r2SCAN+rVV10 predicts that a neutral Ra vacancy in NaRaIrH6 (F-43m) (36-atom cell) has a net spin moment of the cell of 2 μB and a largest spin moment on one atom of 0.202 μB.
Hartree-Fock predicts that In substituting for Pd in La2Pd2O5 (P42/m) (1 in 8) has a net spin moment of the cell of 1 μB and a largest spin moment on one atom of 0.928 μB.
PBEsol predicts that magnesium replacing zirconium (8-fold site) in tetragonal Zr3GeO8 (I-42m) (1 in 6) has a net spin moment of the cell of 1.999 μB and a largest spin moment on one atom of 0.155 μB.
r²SCAN predicts that ruthenium replacing tin in orthorhombic strontium tin oxide (Imma) (1 in 6) has a net spin moment of the cell of 2 μB and a largest spin moment on one atom of 1.463 μB.
PBEsol+SOC gives palladium replacing mercury in stannite Cu2HgGeS4 (I-42m) (1 in 4) (remark: doubtful: the moment doesn't fit the electron count, so bands are partly filled on this k-mesh) a net spin moment of the cell of 0.563 μB, a largest spin moment on one atom of 0.158 μB and a largest orbital moment on one atom, in size of 0.044 μB.
Hartree-Fock predicts that Al substituting for Pb in pyrite-type PbO2 (Pa-3) (1 in 16) has a net spin moment of the cell of 1 μB and a largest spin moment on one atom of 0.602 μB.
r²SCAN predicts that platinum replacing chromium in monoclinic potassium chromite (C2/m) (1 in 8) (remark: doubtful: the run may have ended in a false, metastable or unconverged electronic or spin state) has a net spin moment of the cell of 2.001 μB.
r2SCAN+D3(BJ) predicts that Cd substituting for Tl in BaTlAs (P3m1) (1 in 9) has a net spin moment of the cell of 1 μB and a largest spin moment on one atom of 0.149 μB.
PBEsol gives cesium replacing strontium (6-fold site) in rhombohedral Sr2RuAgO6 (R3) (1 in 8) a net spin moment of the cell of 3 μB and a largest spin moment on one atom of 0.747 μB.
r²SCAN predicts that a neutral chlorine interstitial in tetragonal Na2H4AlO4Cl (P4/nmm) (48-atom cell) has a net spin moment of the cell of 1 μB and a largest spin moment on one atom of 0.359 μB.
rVV10 gives sulfur replacing chlorine in monoclinic ThSe2Cl2 (C2/m) (1 in 12) a net spin moment of the cell of 1 μB and a largest spin moment on one atom of 0.081 μB.
PBEsol gives P substituting for O in a sheet of HPbOI (25% P) (remark: doubtful) a net spin moment of the cell of 0.162 μB and a largest spin moment on one atom of 0.032 μB.
LDA predicts that a neutral tellurium vacancy (4-fold site) in orthorhombic Cs2Te3 (Immm) (35-atom cell) (remark: doubtful) has a net spin moment of the cell of 0.000 μB.
optB86b-vdW gives a neutral V-on-Y antisite in scheelite-type YVO4 (I41/a) (24-atom cell) a net spin moment of the cell of 2 μB and a largest spin moment on one atom of 1.763 μB.
r²SCAN gives calcium replacing lanthanum in orthorhombic lanthanum indium oxide (Pnma) (1 in 8) (remark: doubtful: the moment doesn't fit the electron count, so bands are partly filled on this k-mesh) a net spin moment of the cell of 0.728 μB and a largest spin moment on one atom of 0.042 μB.
r²SCAN gives a neutral lithium vacancy (site 2 of 3) in rhombohedral Li7NbO6 (R3) (28-atom cell) a net spin moment of the cell of 1 μB and a largest spin moment on one atom of 0.473 μB.
r²SCAN predicts that a neutral oxygen vacancy in cubic plutonium(IV) oxide (Fm-3m) (24-atom cell) has a net spin moment of the cell of 34 μB and a largest spin moment on one atom of 4.385 μB.
LDA gives a neutral U vacancy in UAs (Fm-3m) (32-atom cell) (remark: doubtful) a net spin moment of the cell of 30.98 μB.
PBEsol gives nitrogen replacing sulfur in tetragonal K2Li2SSe (P4mm) (1 in 4) a net spin moment of the cell of 1 μB and a largest spin moment on one atom of 0.673 μB.
LDA predicts that Sn substituting for Bi (6-fold site) in MnBi2Te4 (P-1) (1 in 8) (remark: not the ground state) has a net spin moment of the cell of 19 μB and a largest spin moment on one atom of 3.966 μB.
HLE17 gives a neutral Sc vacancy (site 4 of 5) in YSc5InN7 (R3m) (42-atom cell) (remark: doubtful: the moment doesn't fit the electron count, so bands are partly filled on this k-mesh) a net spin moment of the cell of 2.624 μB and a largest spin moment on one atom of 0.338 μB.
LDA+U predicts that aluminum replacing cobalt in tetragonal Ca2CoSi2O7 (P-421m) (1 in 4) has a net spin moment of the cell of 8.027 μB and a largest spin moment on one atom of 2.579 μB.
PBEsol+U predicts that lead replacing scandium in zircon-type scandium orthovanadate (25% Pb) (remark: doubtful) has a net spin moment of the cell of 0.149 μB and a largest spin moment on one atom of 0.041 μB.
GAM predicts that carbon replacing selenium (site 2 of 3) in wurtzite-stannite Cu2CdSiSe4 (1 in 16) (remark: doubtful) has a net spin moment of the cell of 0.029 μB.
PBEsol predicts that Te substituting for V in Ca3V2O8 (C2/m) (1 in 8) has a net spin moment of the cell of 1 μB and a largest spin moment on one atom of 0.290 μB.
LDA gives a neutral silver-on-zirconium antisite defect in monoclinic CsRbAg2ZrTe4 (P2) (36-atom cell) (remark: doubtful) a net spin moment of the cell of 0.003 μB and a largest spin moment on one atom of 0.001 μB.
r2SCAN+rVV10 gives rhenium replacing magnesium in cubic dimagnesium germanide (1 in 16) (remark: doubtful: the moment doesn't fit the electron count, so bands are partly filled on this k-mesh) a net spin moment of the cell of 2.007 μB and a largest spin moment on one atom of 1.328 μB.
HSE06 predicts that a neutral Cr vacancy (site 3 of 3) in CsCr5S8 (C2/m) (28-atom cell) (remark: not the ground state; doubtful: a reported test of magnetic order or of stability may not show what is said of it) has a net spin moment of the cell of 24 μB and a largest spin moment on one atom of 2.952 μB.
LDA (VWN) gives indium replacing calcium (site 1 of 3) in monoclinic Ca5MgS6 (C2/m) (20% In) (remark: doubtful) a net spin moment of the cell of 0.001 μB and a largest spin moment on one atom of 0.000 μB.
PBEsol predicts that a neutral nitrogen vacancy in triclinic HgZnC4N4Se4 (P1) (28-atom cell) (remark: doubtful: it relaxed to a cell whose proportions differ from the given one's by over 8%) has a net spin moment of the cell of 1 μB and a largest spin moment on one atom of 0.337 μB.
r²SCAN gives a neutral oxygen vacancy in trigonal plutonium(III) oxysulfide (P-3m1) (30-atom cell) a net spin moment of the cell of 62 μB and a largest spin moment on one atom of 5.118 μB.
PBEsol gives a neutral K vacancy in CsK2YbP2O8 (P-3m1) (28-atom cell) (remark: 4f levels left out; 4f moments left out) a net spin moment of the cell of 3 μB and a largest spin moment on one atom of 0.296 μB.